DFT results

crystal & space group & system & theory & remark & result \\
\hline
Al$_{2}$NiCo & P4/mmm, no. 123 & - & DFT-r2SCAN & doubtful & volume 11.6 Å³/atom \\
Pt$_{5}$Mo & P$\bar{6}$2m, no. 189 & (10$\bar{1}$0) surface plane, film 16.6 angstroms in thickness & DFT-r2SCAN & - & work function 5.29 eV \\